First-principles data

DFT (PBEsol) gives BeKSb (P6₃/mmc, hexagonal) a formation energy of -0.22 eV per atom.
HSE06 hybrid DFT gives Al₂GeTe (I4̄2d, tetragonal) (remark: doubtful: it includes the strain energy of another functional's geometry) a formation energy of -0.28 eV per atom.
DFT (PBEsol) predicts that MoCr₅Si₂ (P4̄m2, tetragonal) has a formation energy of -0.35 eV per atom.
PBEsol+D3(BJ) gives Na₂KAs (Fm3̄m, cubic) a formation energy of -0.51 eV per atom.
HSE06 hybrid DFT gives Ru₃Co₃Ta₂ (Fmmm, orthorhombic) a formation energy of 0.02 eV per atom.
optPBE-vdW predicts that WRh2Al3 (P4/mmm) has a formation energy of -0.64 eV per atom.
optPBE-vdW predicts that ordered Ga₀.₇₅Al₀.₂₅As₀.₅Sb₀.₅ (Pmm2, orthorhombic) has a formation energy of -0.25 eV per atom.
r2SCAN meta-GGA predicts that ordered Ga₀.₅Al₀.₅As₀.₇₅Sb₀.₂₅ (Cmm2, orthorhombic) has a formation energy of -0.44 eV per atom.